rhombohedral NbTi3CN3 (space group R3m) by anisotropic Eliashberg theory in PBEsol => Tc (aniso. Eliashberg) 8.2 K
heazlewoodite (nickel subsulfide) by anisotropic Eliashberg theory in PBEsol => Tc (aniso. Eliashberg) 0.0 K
trigonal AuSbTe (space group P3m1) by anisotropic Eliashberg theory in PBEsol => Tc (aniso. Eliashberg) 2.0 K
orthorhombic ReWB (space group Fmmm) by anisotropic Eliashberg theory in PBEsol => Tc (aniso. Eliashberg) 7.3 K
orthorhombic YGe (space group Pnma) by anisotropic Eliashberg theory in PBEsol => Tc (aniso. Eliashberg) 0.0 K
LiNb2Se4 (space group P-3m1) by anisotropic Eliashberg theory in PBEsol => Tc (aniso. Eliashberg) 2.7 K
tetragonal AcLa3Te2 (space group I4mm) by anisotropic Eliashberg theory in PBEsol => Tc (aniso. Eliashberg) 4.3 K
tetragonal HgMgBa (space group P4/nmm) by anisotropic Eliashberg theory in PBEsol => Tc (aniso. Eliashberg) 0.3 K